{"compound": "Ru3Zn", "space_group": "Pmma", "method": "DFT (LDA)", "magnetic moment [μ_B/atom]": 0.00}
{"compound": "SrMo2(PO4)3", "space_group": "P-1", "method": "r²SCAN+U", "magnetic moment [μ_B/atom]": 0.00}
{"compound": "Cs2La2Te3", "space_group": "R-3m", "method": "vdW-DF-cx", "magnetic moment [μ_B/atom]": 0.00}
{"compound": "CsNi4As2", "space_group": "R-3m", "method": "DFT-r2SCAN", "magnetic moment [μ_B/atom]": 0.00}
{"compound": "ZrCuGa", "space_group": "F-43m", "method": "DFT-r2SCAN", "magnetic moment [μ_B/atom]": 0.00}
{"compound": "Fe10Al", "space_group": "I4/mmm", "method": "DFT-r2SCAN", "magnetic moment [μ_B/atom]": 2.34}
{"compound": "Ba3ZnRu2O9", "space_group": "P63/mmc", "method": "DFT-r2SCAN", "magnetic moment [μ_B/atom]": 0.00}
{"compound": "Ni3PtSi4", "space_group": "P21/m", "method": "DFT-r2SCAN", "magnetic moment [μ_B/atom]": 0.00}